## triclinic V₂W₂O₁₁ in P1̄, #2
r2SCAN+U results
net magnetization: 0.00 μB/atom

## rhombohedral InTaCl₃ in R3̄, #148
r2SCAN+rVV10 results
net magnetization: 0.00 μB/atom

## Mo3Re2Si3 in I4/m
r²SCAN results
net magnetization: 0.00 μB/atom

## tetragonal Sm₂SbSi₆N₁₁ in P4bm, #100
r²SCAN results
remark: 4f moments left out
net magnetization: 0.00 μB/atom

## Ta3O2 in P4/mmm
r²SCAN results
net magnetization: 0.00 μB/atom

## monoclinic TaBi₇H₂ in C2/m, #12
r²SCAN results
net magnetization: 0.00 μB/atom

## RuGa2Al in P42/mnm
r²SCAN results
net magnetization: 0.00 μB/atom

## Mg8AlO in P3m1
r²SCAN results
net magnetization: 0.00 μB/atom

## Nb15Si4N21 in P3m1
r²SCAN results
net magnetization: 0.02 μB/atom

## hexagonal Ta₂V₃Al in P6₃/mmc, #194
PBEsol results
net magnetization: 0.00 μB/atom

## rhombohedral Hf₂TaN₂ in R3m, #160
PBEsol results
net magnetization: 0.00 μB/atom

## tetragonal LiHg₂InS₄ in I4̄2m, #121
HSE06 results
net magnetization: 0.00 μB/atom

## tetragonal LiGaGe₂N₄ in I4̄, #82
r²SCAN results
net magnetization: 0.00 μB/atom

## tetragonal Cs₂LiVO₄ in I4̄, #82
r²SCAN results
net magnetization: 0.00 μB/atom

## trigonal ZrTeSe in P3m1, #156
r2SCAN+D4 results
net magnetization: 0.00 μB/atom

## α-Mg₃Sb₂
r2SCAN+rVV10 results
net magnetization: 0.00 μB/atom